First-principles data

| Compound | Symmetry | System | Theory | Remark | Surface energy [J m⁻²] |
|---|---|---|---|---|---|
| MoRu₇ | P6̄m2, hexagonal | (112̄0) slab, 5.4 Å film | DFT (PBEsol) | - | 3.6 |
| Ba2SrZn2Ga2 | R-3m | (11-20) surface, 4.5 Å film | optB88-vdW | doubtful: it includes the strain energy of another functional's geometry | 0.6 |
| Li₂S (lithium sulphide) | Pnma, orthorhombic | (010) slab, 5.6 Å film | rSCAN | doubtful: it includes the strain energy of another functional's geometry | 0.6 |
| ScIr₂Ga₄ | R3̄m, rhombohedral | (0001) slab, 6.9 Å film | DFT (r2SCAN) | - | 1.5 |
| rock salt gallium(II) telluride | Fm3̄m, cubic | (001) slab, 17.4 Å film | DFT (PBEsol) | - | 0.3 |
| ordered In₀.₇₅Al₀.₂₅Sb | C2/m, monoclinic | (100) slab, 7.0 Å film | DFT (PBEsol) | - | 0.5 |
| Y₂ZnSn | P2₁/m, monoclinic | (010) slab, 4.2 Å film | DFT (r2SCAN) | - | 1.2 |
| IrIn₂O₆ | Pnnm, orthorhombic | (001) slab, 8.7 Å film | DFT (r2SCAN) | - | 1.5 |
| Rb₂GeClBr₃ | Immm, orthorhombic | (100) slab, 5.2 Å film | DFT (PBEsol) | - | 0.1 |
| LiLuTe₂ | R3̄m, rhombohedral | (112̄0) slab, 10.5 Å film | DFT (PBEsol) | - | 0.7 |
| Ba₂Cd | I4/mmm, tetragonal | (110) slab, 17.8 Å film | hybrid DFT (HSE06) | doubtful: it includes the strain energy of another functional's geometry | 0.4 |
| Ta₃Mo | Fm3̄m, cubic | (110) slab, 4.6 Å film | vdW-DF3-opt2 | doubtful: it includes the strain energy of another functional's geometry | 2.8 |
| MgHg₂Se₃ | Imm2, orthorhombic | (100) slab, 8.6 Å film | hybrid DFT (HSE06) | - | 0.2 |
| AuCu3-type TbTl₃ | - | (111) slab, 5.4 Å film | DFT (r2SCAN) | not the ground state | 0.6 |
| Ba₂SiO₂S₂ | P2₁/m, monoclinic | (010) slab, 15.1 Å film | MACE-MPA-0+D3(BJ) (machine-learned potential) | - | 0.7 |
| SrCa3Zn2 | P4mm | (110) surface, 7.9 Å film | DFT (r2SCAN) | - | 0.6 |
| SrAg2GaGe | I4mm | (100) surface, 4.5 Å film | PBEsol+D3(BJ) | doubtful: it includes the strain energy of another functional's geometry | 1.3 |
| Ca2RhZn3 | P63/mmc | (10-10) surface, 9.2 Å film | hybrid DFT (HSE06) | doubtful: it includes the strain energy of another functional's geometry | 0.7 |
| BaTiSe₃ (barium titanium selenide) | P3m1, trigonal | (112̄0) slab, 9.0 Å film | PET-OMat-S (machine-learned potential) | - | -0.1 |
| Pt₅Cu | P4/mmm, tetragonal | (110) slab, 5.8 Å film | DFT (PBEsol) | - | 2.2 |
| Ca₂V₂O₇ (calcium pyrovanadate) | C2/m, monoclinic | (110) slab, 5.6 Å film | DFT (PBEsol) | - | 0.6 |
| LaNiBi | F-43m | (110) surface, 9.4 Å film | r²SCAN+rVV10 | - | 1.1 |
| Hf₂PdGe₂ | P4/mbm, tetragonal | (100) slab, 9.8 Å film | HSE12 | doubtful: it includes the strain energy of another functional's geometry | 2.0 |
| Pt2NiCu3 | I41/amd | (001) surface, 22.0 Å film | EAM (force field) | - | 2.6 |
| Y₄Ru₂Ag | R3̄m, rhombohedral | (0001) slab, 7.7 Å film | vdW-DF3-opt2 | doubtful: it includes the strain energy of another functional's geometry | 1.1 |
| MgGa₂GeN₄ | I4̄2m, tetragonal | (100) slab, 11.4 Å film | DFT (PBEsol) | - | 3.1 |
| MnFe₆Al₅ | Cmmm, orthorhombic | (010) slab, 6.0 Å film | SevenNet-l3i5 (machine-learned potential) | - | 1.8 |
| WRh | P4/mmm, tetragonal | (110) slab, 9.7 Å film | MS-PBEl | doubtful: it includes the strain energy of another functional's geometry | 3.4 |
| BiVO4 | C2 | (100) surface, 12.6 Å film | DFT (r2SCAN) | - | 0.4 |
| YAu₂Al₂ | I4/mmm, tetragonal | (100) slab, 4.1 Å film | hybrid DFT (HSE06) | doubtful: it includes the strain energy of another functional's geometry | 1.4 |
| CoPt₂ | Cmcm, orthorhombic | (001) slab, 5.7 Å film | DFT (r2SCAN) | doubtful: it includes the strain energy of another functional's geometry | 2.2 |
| MnAu₄Ag | P4/mmm, tetragonal | (101) slab, 12.5 Å film | DFT (r2SCAN) | not the ground state | 1.2 |